When Va<sub>Y</sub> (q = 0) in monoclinic Al<sub>2</sub>N<sub>4</sub>ScY in P2/m (32 atoms/cell) is calculated with vdW-DF2 (remark: doubtful: the moment doesn't fit the electron count, so bands are partly filled on this k-mesh), the M<sub>tot</sub> per cell is 2.419 Bohr magnetons and the maximum atom-resolved spin moment is 0.283 Bohr magnetons.